First-principles data

RPBE on rescaled r²SCAN geometries predicts that H trapped at a vacancy of Al in RuAl in Pm-3m (remark: not checked against measurements; the lone vacancy reconstructs, with one Ru atom moved from its own site to a site of Al) has a common logarithm of the vacancy content per matrix atom that puts half of the H in H–vacancy complexes at 100 °C of -8.0, a common logarithm of the vacancy content per matrix atom that puts half of the H in H–vacancy complexes at 400 °C of -4.4 and a common logarithm of the vacancy content per matrix atom that puts half of the H in H–vacancy complexes at 800 °C of -2.8.
r²SCAN+rVV10 on rescaled r²SCAN geometries gives hydrogen trapped by the carbon vacancy in titanium carbide in Fm-3m, no. 225 (remark: not checked against measurements) a common logarithm of the vacancy content per matrix atom that puts half of the H in H–vacancy complexes at 100 °C of -28.1, a common logarithm of the vacancy content per matrix atom that puts half of the H in H–vacancy complexes at 400 °C of -15.5 and a common logarithm of the vacancy content per matrix atom that puts half of the H in H–vacancy complexes at 800 °C of -9.7.
DFT (r2SCAN) gives H trapped at a vacancy of Au in AuAl2 in Fm-3m (remark: not checked against measurements) a common logarithm of the vacancy content per matrix atom that puts half of the H in H–vacancy complexes at 100 °C of -13.3, a common logarithm of the vacancy content per matrix atom that puts half of the H in H–vacancy complexes at 400 °C of -7.5 and a common logarithm of the vacancy content per matrix atom that puts half of the H in H–vacancy complexes at 800 °C of -4.8.
r²SCAN+rVV10 on rescaled r²SCAN geometries gives H trapped at a vacancy of V in VC in Fm-3m (remark: not checked against measurements; run without spin, though r2SCAN would give the crystal moments; the lone vacancy reconstructs, with host C displaced off the lattice sites) a common logarithm of the vacancy content per matrix atom that puts half of the H in H–vacancy complexes at 100 °C of -30.0, a common logarithm of the vacancy content per matrix atom that puts half of the H in H–vacancy complexes at 400 °C of -16.5 and a common logarithm of the vacancy content per matrix atom that puts half of the H in H–vacancy complexes at 800 °C of -10.3.
RPBE on rescaled r²SCAN geometries gives H bound to a monovacancy in vanadium in Im-3m, no. 229 (remark: not checked against measurements; run without spin, though r2SCAN would give the crystal moments) a common logarithm of the vacancy content per matrix atom that puts half of the H in H–vacancy complexes at 100 °C of -5.4, a common logarithm of the vacancy content per matrix atom that puts half of the H in H–vacancy complexes at 400 °C of -3.1 and a common logarithm of the vacancy content per matrix atom that puts half of the H in H–vacancy complexes at 800 °C of -2.0.
RPBE on rescaled r²SCAN geometries gives hydrogen trapped by the phosphorus vacancy in molybdenum phosphide in P-6m2, no. 187 (remark: not checked against measurements) a common logarithm of the vacancy content per matrix atom that puts half of the H in H–vacancy complexes at 100 °C of -12.2, a common logarithm of the vacancy content per matrix atom that puts half of the H in H–vacancy complexes at 400 °C of -7.2 and a common logarithm of the vacancy content per matrix atom that puts half of the H in H–vacancy complexes at 800 °C of -4.9.
r²SCAN+rVV10 on rescaled r²SCAN geometries gives hydrogen trapped by the vanadium vacancy in vanadium aluminum carbide in P6$_{3}$/mmc, no. 194 (remark: not checked against measurements) a common logarithm of the vacancy content per matrix atom that puts half of the H in H–vacancy complexes at 100 °C of -8.9, a common logarithm of the vacancy content per matrix atom that puts half of the H in H–vacancy complexes at 400 °C of -5.2 and a common logarithm of the vacancy content per matrix atom that puts half of the H in H–vacancy complexes at 800 °C of -3.5.
RPBE on rescaled r²SCAN geometries gives hydrogen trapped by the tantalum vacancy in tantalum diboride in P6/mmm, no. 191 (remark: not checked against measurements; the real crystal is probably full of vacancies, unlike this ideal one) a common logarithm of the vacancy content per matrix atom that puts half of the H in H–vacancy complexes at 100 °C of -15.9, a common logarithm of the vacancy content per matrix atom that puts half of the H in H–vacancy complexes at 400 °C of -9.3 and a common logarithm of the vacancy content per matrix atom that puts half of the H in H–vacancy complexes at 800 °C of -6.3.